crystal & case & functional & remark & result \\
\hline
surface reaction CCHCHCHC_ads → CHCHC_ads + CHC_ads over Ir(100) & - & RPBE//rev-vdW-DF2 & - & activation barrier from the adsorbed reactant 1.20 eV \\
*HCHO → *HCO + *H over Rh(100) & - & optB88-vdW//rev-vdW-DF2 & the same calculation in rev-vdW-DF2 missed its lab check & activation barrier from the adsorbed reactant 0.13 eV; energy of the transition state relative to the gas-phase reactant -1.31 eV \\
the reaction Ru(C2H5)Cp(CO)2* → Ru(C2H5)(CO)2* + (Cp)* on Ru(10-15) precovered with 8.9 NH per nm² & 1.69 nm² cell & r2SCAN+rVV10//rev-vdW-DF2 & the same calculation in rev-vdW-DF2 missed its lab check on clean surfaces' barriers; the barrier may be too high, as the path starts above the reactants' lowest state; only an estimate, as no saddle converged & activation barrier from the adsorbed reactant 2.88 eV; energy of the transition state relative to the gas-phase reactant 0.82 eV \\
the reaction Cu(dmap)2* → Cu(dmap)* + dmap* on Al/Cu-terminated η2-CuAl(001) (axes b < c < a) & dmap: 1-dimethylamino-2-propoxide & RPBE//rev-vdW-DF2 & the saddle has no imaginary mode on a rigid slab; it probably has a faster way to split & activation barrier from the adsorbed reactant 0.03 eV; energy of the transition state relative to the gas-phase reactant -2.69 eV \\
CH$_{3}$CH(CH$_{3}$)OH* → CH$_{3}$CH(CH$_{2}$)OH* + H* on EtCp-precovered Mo(110) (2.3 EtCp/nm²) & lateral cell area: 1.75 nm² & r2SCAN+rVV10//rev-vdW-DF2 & the same calculation in rev-vdW-DF2 missed its lab check on clean surfaces' barriers & activation barrier from the adsorbed reactant 0.98 eV; energy of the transition state relative to the gas-phase reactant 0.21 eV \\
loss of CH$_{3}$CH(CH$_{2}$)CH$_{3}$ from adsorbed Zr(CH$_{3}$CH(CH$_{2}$)CH$_{3}$)F$_{3}$, giving ZrF$_{3}$* + CH$_{3}$CH(CH$_{2}$)CH$_{3}$* on Al-terminated D023-ZrAl$_{3}$(110) & - & rev-vdW-DF2 & this method missed its lab check & activation barrier from the adsorbed reactant 1.20 eV \\
the reaction CoCp(CO)2* → Co(CO)2* + (Cp)* on Si-terminated CoSi2(111) precovered with 16.1 Si per nm² & 1.49 nm² cell & r2SCAN+rVV10//rev-vdW-DF2 & the same calculation in rev-vdW-DF2 missed its lab check on clean surfaces' barriers; DFT didn't follow the whole path & activation barrier from the adsorbed reactant 0.47 eV; energy of the transition state relative to the gas-phase reactant -0.63 eV \\
reaction Mo((CH3)3CN)2(N(CH3)2)* → Mo((CH3)3CN)2* + N(CH3)2* on Mo/Si-terminated tetragonal MoSi2(110) & - & rev-vdW-DF2 & this method missed its lab check & activation barrier from the adsorbed reactant 0.42 eV \\
the reaction Pt(cyclo[C(CH2)CHCHCHCH])* → Pt* + cyclo[C(CH2)CHCHCHCH]* on Pt(111) & - & r2SCAN+rVV10//rev-vdW-DF2 & the same calculation in rev-vdW-DF2 missed its lab check; an adsorbate's ring lies on the surface, and has nearly left its metal & activation barrier from the adsorbed reactant 0.40 eV \\
reaction SiCH3* → CH3* + Si* on Ni/Si-terminated NiSi(010) (axes b < a < c) & - & rev-vdW-DF2 & this method missed its lab check & activation barrier from the adsorbed reactant 0.86 eV \\
the reaction Ru(Me-amd)2(CO)2* → Ru(Me-amd)(CO)2* + Me-amd* on Al-terminated RuAl(100) precovered with 14.9 Al per nm² & 1.61 nm² cell, Me-amd: N,N'-dimethylacetamidinate & r2SCAN+rVV10//rev-vdW-DF2 & the same calculation in rev-vdW-DF2 missed its lab check on clean surfaces' barriers; the surface itself rearranges; the layer is metastable; DFT didn't follow the whole path & activation barrier from the adsorbed reactant 0.57 eV; energy of the transition state relative to the gas-phase reactant -1.95 eV \\
reaction AlH(CH$_{3}$)$_{2}$* → AlH(CH$_{3}$)* + CH$_{3}$* on Al/Sc-terminated Al$_{3}$Sc(111) precovered with 4.3 N(CH$_{3}$)$_{2}$ per nm² & lateral cell area: 1.16 nm² & RPBE//rev-vdW-DF2 & the barrier may be far too high, as the path may not begin at the reactant's lowest pose; the surface itself rearranges & activation barrier from the adsorbed reactant 1.83 eV; energy of the transition state relative to the gas-phase reactant 1.41 eV \\
reaction Ni(iPr-amd)2* → Ni(iPr-amd)* + iPr-amd* on Al/Ni-terminated NiAl(110) precovered with 7.3 CH3 per nm² & 1.64 nm² cell, iPr-amd: N,N'-diisopropylacetamidinate & RPBE//rev-vdW-DF2 & the barrier may be too high, as the path starts above the reactants' lowest state; only an estimate, as no saddle converged; the reactant is unbound in this method, so this means little & activation barrier from the adsorbed reactant 3.73 eV \\
reaction Mo(N(CH3)2)3(NH3)* → Mo(HN(CH3)2)(N(CH3)2)2(NH2)* on Mo/N-terminated β-Mo2N(001) & - & rev-vdW-DF2 & this method missed its lab check; only an estimate, as no saddle converged; further bonds break past the saddle & activation barrier from the adsorbed reactant 1.09 eV \\